Simulation summary

With r2SCAN+U, we obtain for tetragonal CeNaRb₂F₆ (space group I4/m) a mean Rb Bader volume of 26.4 Å3, a mean Na Bader volume of 8.0 Å3, a mean Ce Bader volume of 17.8 Å3 and a mean F Bader volume of 17.5 Å3.

With r2SCAN+U, we obtain for Ni(VO)2(PO4)2 (space group P21/c) a mean Ni Bader volume of 8.9 Å3, a mean V Bader volume of 7.2 Å3, a mean P Bader volume of 2.7 Å3 and a mean O Bader volume of 14.1 Å3.